Computed values

| Formula | Case | Functional | Effective coordination number of Ca | Mean bond length of Ca [Å] | Effective coordination number of Hf | Mean bond length of Hf [Å] | Effective coordination number of O | Mean bond length of O [Å] |
|---|---|---|---|---|---|---|---|---|
| polar orthorhombic (Pca21) HfO2 with Ca on 3.12% of the cation sites and compensating vacancies on 1.56% of the O sites | clamped to the polar phase's (001) plane at +1% biaxial strain, in its own lowest orientation, one quasi-random Hf31CaO63 cell | r2SCAN+rVV10 | 5.9 | 2.299 | 6.6 | 2.131 | 3.4 | 2.133 |